Calculated properties

* LuIn<sub>2</sub>Te<sub>2</sub>S<sub>2</sub> (Cm): BEEF-vdW (remark: doubtful: it includes the strain energy of another functional's geometry) formation energy -0.79 eV per atom
* MgZnSe<sub>2</sub> (R3m): vdW-DF3-opt1 (remark: doubtful: it includes the strain energy of another functional's geometry) formation energy -0.95 eV per atom
* SnTeH<sub>2</sub> (R-3m): rev-vdW-DF2 formation energy 0.41 eV per atom
* Cd<sub>2</sub>Zn<sub>3</sub>S<sub>2</sub>Te<sub>3</sub> (R3m): HSE formation energy -0.65 eV per atom